Simulation summary

With HSE06@PBE, we obtain for SnGeSeTe (space group Pm) a theoretical smallest direct gap of 0.984 eV.

With EAM (force field), we obtain for titanium monoaluminide (space group P-6m2) (under biaxial strain of +1% in the (0001) plane) a volume of 16.8 Å³ per atom.

Calculations on an atomically thin sheet of SnZnS2 with r2SCAN yield a mean in-plane Young's modulus of the sheet of 64.54 N/m.

Calculations on Co6MoNb (space group P-6m2) (-2.4% axial strain in the [11-20] direction) with PBE yield a net magnetic moment of 0.24 μB per atom.

With PBE, we obtain for NiPd (space group R-3m) a volume of 13.4 Å³ per atom.

With rev-vdW-DF2, we obtain for CaInNH2 (space group P-6m2) a lattice constant a of 3.538 Å, a density of 2.794 g/cm³, a mean distance to the nearest neighbour of 2.200 Å, a shortest distance from Ca to its first shell of neighbours of 2.341 Å and a longest distance from Ca to its first shell of neighbours of 2.341 Å.

Calculations on WVGe2Si2 (space group P4/mmm) with PBEsol yield a density of states within about 0.2 eV of the Fermi level of 0.346 states/eV per atom.

With PBEsol, we obtain for Au2MnLi (space group Fm-3m) (external pressure of 2 GPa) a lattice constant a of 6.182 Å, a density of 12.81 g/cm³, a mean distance to the nearest neighbour of 2.677 Å and a mean distance from the Mn site to its 8 nearest neighbours of 2.677 Å.

With SCAN, we obtain for Cu3PSb (space group P3m1) (external pressure of 2 GPa) a density of states within about 0.2 eV of the Fermi level of 0.512 states/eV per atom.

Calculations on ordered Mg0.5Hg0.5S (space group P4/mmm) with r2SCAN yield an elastic constant C13 of 63.46 GPa, an elastic constant C33 of 105.7 GPa and an elastic constant C44 of 34.70 GPa.

Calculations on rock-salt tin antimonide with PBE (remark: doubtful) yield a density of states within about 0.2 eV of the Fermi level of 0.481 states/eV per atom.

Calculations on Co3NiGeSi3 (space group R3) (+2% biaxial strain in the (0001) plane, other dimensions held) with PBEsol yield a density of states within about 0.2 eV of the Fermi level of 0.402 states/eV per atom and a mean in-plane stress, positive in tension of 8.979 GPa.

With LDA, we obtain for ordered In0.5Al0.5N (space group P3m1) (ε = +3% along [0001], all other strain components zero) a hole mass (harmonic mean over directions) of 0.325 m_e.

With PET-MAD-S 1.6 (machine-learned potential), we obtain for TiSiC2 (space group P63mc) (under biaxial strain of +1.5% in the (0001) plane) a volume of 12.0 Å³ per atom.

With LDA, we obtain for Sc2LaS4I (space group P4/mmm) (-1% axial strain in the [100] direction) an energy relative to the unstrained cell of 0.441 meV/atom and a uniaxial stress, positive in tension of -0.475 GPa.

Calculations on Mo2Rh3 (space group P-3m1) with PBEsol yield a density of states within about 0.2 eV of the Fermi level of 1.313 states/eV per atom.